First-principles data

gas-phase reaction Mo(CO)5 + cyclo[NHSiH2NHSiH2] → MoH(cyclo[NSiH2NHSiH2])(CO)5, second reactant: a molecular model of a silazane ring of two Si; surface modeled: silicon nitride | r²SCAN-D4//ωB97X-D3(BJ) (remark: not checked against measurements; a structure keeps a stray imaginary mode) | enthalpy of activation at 298 K (singlet pathway, from separated reactants) 79.8 kJ mol⁻¹
the gas-phase reaction MoF4 + NH3 → MoF3(NH2) + HF | CCSD(T)//PBE0-D3(BJ) (remark: not checked against measurements; the saddle lies below the separated products; the barrier from the reactants' complex may be much higher) | single-step enthalpy barrier at 298 K from separated reactants 12.9 kJ mol⁻¹
vapor-phase exchange reaction of RuOF₄ with SiH₃N(CH₃)₂ yielding RuO(N(CH₃)₂)F₃ + SiH₃F | ωB97M-V//ωB97X-D3(BJ) (remark: not checked against measurements) | enthalpy of activation at 298 K (singlet pathway, from separated reactants) -99.7 kJ mol⁻¹
formation of SiF₃ and HF from SiF₄ and a free H atom via gas-phase abstraction | PW6B95-D3(BJ)//ωB97X-D3(BJ) (remark: the same calculation in ωB97M-V missed its lab check on activation energies) | Δ‡H at 298 K (doublet PES, referenced to separated reactants) 173.0 kJ mol⁻¹
gas-phase abstraction Ir(acac)(cod) + OH → Ir(cyclo[CH2CH2CHCHCH2CHCHCH])(acac) + H2O, acac: acetylacetonate, cod: 1,5-cyclooctadiene | PW6B95-D3(BJ)//ωB97X-D3(BJ) (remark: the same calculation in ωB97M-V missed its lab check on activation energies) | Δ‡H at 298 K (doublet PES, referenced to separated reactants) -26.2 kJ mol⁻¹
the gas-phase protolysis SiHCl3 + N2H4 → SiCl3NHNH2 + H2 | r²SCAN-D4//ωB97X-D3(BJ) (remark: the same calculation in ωB97M-V missed its lab check on activation energies) | enthalpy of activation at 298 K (singlet pathway, from separated reactants) 113.8 kJ mol⁻¹
the gas-phase silylation Cu(dmap)2 + SiH4 → Cu(SiH3)(dmap) + Hdmap, Hdmap: 1-dimethylamino-2-propanol, dmap: 1-dimethylamino-2-propoxide | PBE0-D3(BJ)//ωB97X-D3(BJ) (remark: not checked against measurements; the saddle lies below the separated products) | Δ‡H at 298 K (doublet PES, referenced to separated reactants) 74.0 kJ mol⁻¹
gas-phase reaction GeMe3(iBu) → GeHMe3 + Me2C=CH2 | ωB97M-V//PBE0-D3(BJ) (remark: not checked against measurements) | one-step activation enthalpy at 298 K 355.8 kJ mol⁻¹ | G_TS − G_reactants at 298 K and 1 bar, single step 358 kJ mol⁻¹ | G_TS − G_reactants at 500 K and 1 bar, single step 360 kJ mol⁻¹ | G_TS − G_reactants at 700 K and 1 bar, single step 360 kJ mol⁻¹